First-principles data

rev-vdW-DF2 gives decomposition of adsorbed CNH₂ to adsorbed NH₂ and adsorbed atomic carbon on the Mo(321) surface (remark: not checked against measurements) a reaction energy for separately adsorbed reactants and products of -1.08 eV.
rev-vdW-DF2 gives the HF* + O* -> OH* + F* step on the Ir(211) slab (remark: not checked against measurements) a reaction energy for separately adsorbed reactants and products of -0.56 eV.
optB88-vdW//rev-vdW-DF2 gives the reaction Ru(EtCp)* → Ru(cyclo[C(CH2CH2)CHCHCHCH])* + H* on Ru(10-11) (remark: this method puts whole depositions too far uphill) a reaction energy for separately adsorbed reactants and products of -0.09 eV.
r2SCAN+rVV10 predicts that the reaction O-H* + HfCpCl3 → O-Hf(C5H5)Cl2* + HCl (HfCpCl3 = trichloro(cyclopentadienyl)hafnium) at a full inhibitor layer of acetic acid (bound by AcOH + OH* → C2H3O2* + H2O; 3.4 per nm²) on amorphous SiO₂ surface with an OH density of 4.1 nm⁻² (supercell area of 1.45 nm²) (remark: not checked against measurements; one patch of a glass that a learned potential made; the slab has a lower form) has an adsorbed-product state energy with respect to the isolated reactants of 0.56 eV.
r2SCAN+rVV10//rev-vdW-DF2 predicts that PH_ads → H_ads + P_ads on IrAl(110), Al/Ir-terminated (remark: not checked against measurements) has a reaction energy for separately adsorbed reactants and products of -0.58 eV.
rev-vdW-DF2//r2SCAN+rVV10 gives the etch step *WCl3 + *Cl → WCl4(g) (the W is an adatom, and takes Cl from the terrace) on W(110) with 3.5 Cl per nm² on its terrace (1.13 nm² cell) (remark: not checked against measurements; the open-shell product is less sure) a ΔE_rxn (to separated products) of 5.89 eV.